Crystal, Symmetry, Case, Theory, Remark, Result
Cd₃ZnSeTe₃, R3m, "neutral Cd-on-Zn antisite, relative to the pure elements, supercell of 32 atoms", DFT (r2SCAN), -, E_f -0.04 eV
InGaAl₂N₄, Cm, "(010) face, slab thickness = 4.9 Å", DFT-LDA, -, calculated minimum direct band gap 0.950 eV
Ti₂GeSi₃, C2, -, DFT-LDA, -, D(E) averaged from about 0.2 eV below to about 0.2 eV above EF 0.363 states/eV per atom
FeAlF₅, Immm, -, DFT (PBE), doubtful: it includes the strain energy of another functional's geometry, E_form -2.83 eV per atom